First-principles data

## Sr2Ti2O5 (Pmmm, #47), using the Ba2Ti2O5 cell parameters
DFT (r2SCAN) results
mean NN distance: 2.153 Å
⟨d⟩ from the Sr site to its 10 NNs: 2.820 Å

## Mg3Pb4S7 (R-3m, #166), under +1.5% shear between [1-100] and [0001]
hybrid DFT (HSE06) results
mean NN distance: 2.793 Å
d_min(Pb–first shell): 2.916 Å
largest Pb–ligand distance in the first coordination shell: 2.969 Å

## YZnPb (P6_3/mmc, #194), -2.25% biaxial strain parallel to (11-20), zero out-of-plane strain
DFT (r2SCAN) results
mean NN distance: 2.806 Å
d_min(Zn–first shell): 2.701 Å
largest Zn–ligand distance in the first coordination shell: 2.924 Å

## TaNO (C2/m, #12), under +1.5% shear between [100] and [010]
DFT (r2SCAN) results
mean NN distance: 1.946 Å
d_min(O–first shell): 1.915 Å
largest O–ligand distance in the first coordination shell: 1.980 Å

## stannite-type Cu2HgSnSe4, +2.4% biaxial strain parallel to (001), zero out-of-plane strain
DFT (r2SCAN) results
mean NN distance: 2.517 Å
d_min(Hg–first shell): 2.735 Å
largest Hg–ligand distance in the first coordination shell: 2.735 Å

## W2SO5 (P4mm), +2.4% shear strain between [001] and [110]
hybrid DFT (HSE06) results
mean NN distance: 1.867 Å
d_min(O–first shell): 1.694 Å
largest O–ligand distance in the first coordination shell: 1.896 Å

## PtPd4Ag3Au (Imm2), +3.38% shear strain between [001] and [100]
DFT (r2SCAN) results
mean NN distance: 2.769 Å
d_min(Ag–first shell): 2.770 Å
largest Ag–ligand distance in the first coordination shell: 2.907 Å

## SrGeF (R-3m), +4.5% shear strain between [1-100] and [11-20]
hybrid DFT (HSE06) results
mean NN distance: 2.508 Å
d_min(Sr–first shell): 2.497 Å
largest Sr–ligand distance in the first coordination shell: 2.548 Å

## Nb3Si2 (P4/mbm), +1.6% biaxial strain in the (100) plane, other dimensions held
DFT (r2SCAN) results
mean NN distance: 2.560 Å
d_min(Nb–first shell): 2.622 Å
largest Nb–ligand distance in the first coordination shell: 2.720 Å

## Co3PtNi2 (I4_1/amd, #141), +2.4% biaxial strain parallel to (001), zero out-of-plane strain
DFT-PBEsol results
mean NN distance: 2.502 Å
d_min(Pt–first shell): 2.569 Å
largest Pt–ligand distance in the first coordination shell: 2.596 Å

## Co9InSn2 (P-3m1, #164), using the Co9AuSn2 cell parameters
DFT-PBEsol results
mean NN distance: 2.511 Å
⟨d⟩ from the In site to its 14 NNs: 2.694 Å

## Nb3S4Se2 (P3m1), on the lattice of Re3S4Se2
r2SCAN+D3(BJ) results
mean NN distance: 2.491 Å
⟨d⟩ from the Nb site to its 6 NNs: 2.492 Å